DFT results

* MnGa2MoO6 [C2/c]: r2SCAN+U modulus of elasticity in shear 59.0 GPa, Young's modulus 159 GPa, ν 0.34, density 5.47 g/cm3, inverse volume compressibility 169 GPa, universal elastic anisotropy (AU) 0.29
* MgCo3Si7 [R-3c]: r2SCAN meta-GGA interband part of Im ε(ω) at a photon energy of 3 eV 21, interband part of Im ε(ω) at a photon energy of 5 eV 18